Pb2TiHfO6 (Pmm2) / DFT (r2SCAN) (remark: doubtful) / hole mass (harmonic mean over directions) 0.577 m_e
TlTe (I4/mcm) / PW91 / theoretical band gap 0.00 eV
SrAl2ZrO6 (Imm2), at 3 gigapascals / DFT (PBE) / volume 10.4 Å³/atom
GeSb2Se2Te2, freestanding sheet / DFT (PBEsol) / lattice constant a 4.064 Å / mean distance to the nearest neighbour 2.845 Å / height between the outermost atoms 10.63 Å / shortest distance from Te to its first shell of neighbours 2.954 Å / longest distance from Te to its first shell of neighbours 3.126 Å